α-CuV2O6 (space group P-1) was studied in HSE06, where its calculated least direct gap equals 3.37 eV.
wurtzite-stannite HgAg2GeS4 was studied in HSE06, where its calculated least direct gap equals 1.35 eV, its calculated band gap with spin-orbit coupling equals 1.34 eV, its density equals 5.48 g/cm³ and its energy above competing phases equals -12 meV/atom. In experiments on HgAg2GeS4 (orthorhombic), the density is 5.629 g/cm³ (X-ray density).
MgMnTe2 (space group P-4m2) was studied in HSE06, where its calculated least direct gap equals 3.23 eV.
Nb4Li2O11 (space group C2/c) was studied in HSE06, where its calculated least direct gap equals 4.37 eV and its calculated band gap with spin-orbit coupling equals 4.11 eV.